DFT results

TASK gives an N vacancy near the interface of Si3N4 on the polar faces of GaN (2.2 Å into the amorphous Si3N4 from interface 2, the N face, (000-1), of GaN against Si3N4, at a site bonded to 3 Si) (remark: one site in one model; its rebonding leaves an atom further out short of a bond; not converged with the cell's size; the same calculation in HSE06 missed its lab check) a Hubbard U of the defect level, U_eff, with q = +1 as the middle charge state of 2.38 eV.

HISS predicts that interstitial H near the interface of pseudomorphic Al0.5Ga0.5N on GaN(0001) (2.7 Å into the GaN from interface 1, the Ga face, (0001), of GaN against Al0.5Ga0.5N, bonded to 1 N at charge +1, bonded to 3 Ga at charge -1) (remark: one site in one model; its depth differs with its charge; the same calculation in HSE06 missed its lab check) has a Hubbard U of the defect level, U_eff, with q = 0 as the middle charge state of -1.88 eV.

HISS gives interstitial In atom in the vicinity of the a-HfO2/a-In3GaZn2O8 interface (1.0 Å into the amorphous HfO2 from interface 1, bonded to 4 O at charge +3, bonded to 1 In + 3 O at charge +1) (remark: one site in one model; includes a wider rearrangement of the stack; not converged with the cell's size; the same calculation in HSE06 missed its lab check) a Hubbard U of the defect level, U_eff, with q = +2 as the middle charge state of -0.92 eV.

DD-PBE0 predicts that oxygen interstitial defect in a-Ga-Zn-O, Ga/Zn = 1/2 (at a site where it rests at charge 0 as a peroxide ion, with O bonded to Zn at 1.97 Å, Ga at 2.21 Å, Zn at 2.24 Å, and O bonded to Zn at 1.93 Å, Zn at 2.00 Å) (remark: a learned potential made the glass; not checked against measurements, and a related check on crystals missed; a single hole may be bound too weakly; one site in one model; includes a lasting rearrangement of the glass; a lower form of another sort isn't counted) has an effective two-electron correlation energy (U_eff) of -1.53 eV.

HISS gives a vacant Al site near the interface of SiO2 on both polar faces of Al0.25Ga0.75N (in Al0.25Ga0.75N, 3.9 Å from interface 2 (Al0.25Ga0.75N (000-1), N face, against SiO2), 4 N neighbours) (remark: one site in one model; the defect moves or rebonds away from this site; not converged with the cell's size; a broken-symmetry spin state; the same calculation in HSE06 missed its lab check) a Hubbard U of the defect level, U_eff, with q = +2 as the middle charge state of -0.57 eV and a Hubbard U of the defect level, U_eff, with q = +1 as the middle charge state of 0.31 eV.

r²SCAN predicts that an As vacancy near the interface of pseudomorphic In0.5Ga0.5As on InP(001) (6.6 Å into the In0.5Ga0.5As from interface 1, at a site bonded to 2 Ga + 2 In) (remark: one site in one model; the defect moves or rebonds away from this site; not converged with the cell's size; the same calculation in HSE06 missed its lab check) has a Hubbard U of the defect level, U_eff, with q = -2 as the middle charge state of -0.12 eV.

TASK gives an Al vacancy near the interface of Si3N4 on the polar faces of Al0.25Ga0.75N (5.8 Å into the Al0.25Ga0.75N from interface 1, the metal face, (0001), of Al0.25Ga0.75N against Si3N4, at a site bonded to 4 N) (remark: one site in one model; the same calculation in HSE06 missed its lab check) a Hubbard U of the defect level, U_eff, with q = -1 as the middle charge state of -0.07 eV.

HISS predicts that oxygen interstitial defect in a-Ga-Zn-O, Ga/Zn = 1/1 (site adopting a peroxide structure at charge 0, where one O sits 1.92 and 1.93 Å from two Ga and the other 2.04 and 2.13 Å from two Zn) (remark: a learned potential made the glass; not checked against measurements, and a related check on crystals missed; a single hole may be bound too weakly; one site in one model; may include the glass's own relaxation; includes a lasting rearrangement of the glass; a lower form of another sort isn't counted) has an effective two-electron correlation energy (U_eff) of -1.37 eV.